Simulation summary

Q: What does HSE06+BSE give for Rb2TiF4Cl2 (C2/m, No. 12)?
A: The Eb^exc of the direct-exciton ground state is 2.615 eV and the lowest optically allowed excitonic transition energy is 2.843 eV.

Q: What does DFT-PBEsol give for HfAu2Ga (P4/mmm, No. 123)?
A: The (ρλ)_ab is 7.170 10⁻¹⁶ Ω m² and the ρ × λ parallel to the c axis is 15.02 10⁻¹⁶ Ω m².

Q: What does DFT-HSE06 give for RbCdYBr3Cl3 (P1)?
A: The calculated band gap Eg is 4.82 eV.

Task: estimate the DFT-HSE06 result for β-MoGe2 (sheared by +4.5% between the [001] and [100] axes) (remark: without LO-TO splitting).
Answer: top zone-centre optical mode 281 cm⁻¹

Task: estimate the DFT-HSE06 result for MnNi2CuN (P4/mmm, No. 123) (remark: not the ground state).
Answer: cell volume per atom 11.3 Å³ per atom

Task: estimate the mBEEF result for LuScAu2O6 (P2/m, No. 10) (under biaxial strain of +4.5% in the (100) plane, other dimensions fixed).
Answer: calculated band gap Eg 0.25 eV

Q: What does r²SCAN+D3(BJ) give for Pd2Zn3 (P-3m1, No. 164)?
A: The E_f is -0.36 eV/atom.

Task: estimate the PET-OMAD-S (machine-learned potential) result for InGa2BPN3 (Cm) (remark: without LO-TO splitting).
Answer: top zone-centre optical mode 979 cm⁻¹

Task: estimate the DFT-PBEsol result for MnAuF6 (R-3, No. 148).
Answer: frequency of the lowest Γ-point optical mode (negative values denote imaginary frequencies) -37.57 cm⁻¹

Task: estimate the optB88-vdW result for ZrV4W (F-43m) (at 9 GPa).
Answer: cell volume per atom 14.6 Å³ per atom

Q: What does PET-OMat-S (machine-learned potential) give for HfScSi (Ima2)?
A: The frequency of the lowest Γ-point optical mode (negative values denote imaginary frequencies) is 90.85 cm⁻¹.

Q: What does AM05 give for Si3C (Pmn2_1, No. 31)?
A: The cell volume per atom is 14.6 Å³ per atom.

Task: estimate the MACE-MPA-0 (machine-learned potential) result for CaAlInO4 (P21/m).
Answer: compression modulus 63 GPa

Q: What does WC give for TiRh2Pd (P4/mmm, No. 123)?
A: The E_f is -0.63 eV/atom.

Q: What does DFT-PBEsol give for FrRbK2OBr2 (I4mm, No. 107) (remark: doubtful)?
A: The ε∞ (isotropic average) is 3.007 and the directionally averaged long-wavelength refractive index is 1.734.

Task: estimate the DFT-HSE06 result for Fr2CsK3Br6 (C2/m, No. 12).
Answer: calculated band gap Eg 5.20 eV